Computed values

crystal & symmetry & case & method & remark & formation energy from the elements [eV atom⁻¹] & measured \\
\hline
Yb3GdCu8 & P-4m2 & - & r2SCAN & - & -0.23 & - \\
ZrTi6Sn3Si & R3m & - & r2SCAN & - & -0.51 & - \\
ordered Sn0.2Si0.8 & Imm2, no. 44 & - & r²SCAN+rVV10 & doubtful: it includes the strain energy of another functional's geometry & 0.10 & - \\
Sc8Ir2CuAu3In2 & Pm & - & HSE06 & - & -0.79 & - \\
intermetallic Mo4Pd7Pt & C2, no. 5 & - & PBEsol & - & -0.18 & - \\
intermetallic TaNiGa & I4mm, no. 107 & - & r²SCAN-L & doubtful: it includes the strain energy of another functional's geometry & -0.27 & - \\
hafnium zirconium titanium nitride (Hf4Zr2TiN7) & R3m, no. 160 & - & vdW-DF3-opt1 & doubtful: it includes the strain energy of another functional's geometry & -2.01 & - \\
dysprosium yttrium nickel germanide (DyY3Ni2Ge6) & P6/mmm, no. 191 & - & PBEsol & - & -0.81 & - \\
Nb5Ta3C6Si2 & P3m1, no. 156 & - & HSE06 & doubtful: it includes the strain energy of another functional's geometry & -0.68 & - \\
NbCrCN & R3m, no. 160 & - & TM & doubtful: it includes the strain energy of another functional's geometry & -0.59 & - \\
L12 Cu3Au & - & - & PET-OMAD-S (machine-learned potential) & - & -0.05 & formation enthalpy -26.8 kJ/mol (L12) \\
intermetallic Fe2Co2Ni & R3m, no. 160 & - & HSE06 & doubtful: it includes the strain energy of another functional's geometry & -0.05 & - \\
Sr2Ag2In & C2/c & - & r2SCAN & doubtful: it includes the strain energy of another functional's geometry & -0.39 & - \\
Y2O2BrI & P4mm & sheet, 1 layer & r²SCAN+D3(BJ) & - & -3.22 & - \\
Cu8Sb & I4/mmm & - & MS1 & doubtful: it includes the strain energy of another functional's geometry & 0.03 & - \\
tantalum tungsten vanadium carbide (Ta2W2VC5) & I4/mmm, no. 139 & - & PET-OMAD-S (machine-learned potential) & - & -0.29 & - \\
sodium lithium beryllium antimonide (Na3LiBe4Sb4) & I4mm, no. 107 & - & r2SCAN & - & -0.26 & - \\
intermetallic ZrTi2Re8Al & P3m1, no. 156 & - & PBEsol & - & -0.17 & - \\
lanthanum titanium nickel germanide (LaTiNi2Ge2) & P-3m1, no. 164 & - & r2SCAN & - & -0.80 & - \\
intermetallic SrPdGa4 & Cmcm, no. 63 & - & r²SCAN+SOC & - & -0.49 & - \\
tungsten carbide (W4C3) & R-3m, no. 166 & - & PBEsol & - & 0.11 & - \\
HfZrTiTe6 & Cm & - & r²SCAN+rVV10 & doubtful: it includes the strain energy of another functional's geometry & -0.94 & - \\
orthorhombic KCNS & - & - & MACE-MPA-0 (machine-learned potential) & - & -0.50 & formation enthalpy -200.16 kJ/mol (298 K) \\
magnesium cadmium zinc telluride (MgCdZnTe3) & Imm2, no. 44 & - & optB86b-vdW & doubtful: it includes the strain energy of another functional's geometry & -0.54 & - \\